Computed values

Compound; System; Theory; Remark; l = 0 component of the spin population in the atom's PAW augmentation sphere [electrons]; on-site p spin magnetisation within the PAW radius [electrons]
a-InGaZnO4 at a low density of 5.24 g/cm³; "O atom (neighbours Ga at 1.81 Å (which has 3 O), Ga at 1.86 Å (4 O), Zn at 2.13 Å (4 O); 3.41 Å from the defect) at an O vacancy (charge +1; the missing O was bonded to 2 Ga and 1 Zn; nearest metals Ga at 1.8 Å, Ga at 1.8 Å, Zn at 2.1 Å, Zn at 2.9 Å and Zn at 3.6 Å)"; HSE06 on r2SCAN geometries; "a learned potential made the glass; the structure isn't a minimum in HSE06; this form is never the stable one in HSE06"; 0.004; 0.054